- ordered PbHf0.5Zr0.5O3 (I4mm): r²SCAN m_h* (harmonic average over directions) 0.598 m0